Calculated properties

According to r2SCAN+rVV10, ordered Ba0.5Sr0.5I2 in #10 has a density of 4.21 g/cm³ and a cohesive energy of 3.62 eV/atom.
At the DFT-PBE level, Mn2CsAsS in #63 shows a largest atomic moment of 3.42 μB, a magnetisation of 0.00 T and a lead of parallel spins over the best other order of -379 meV per magnetic atom.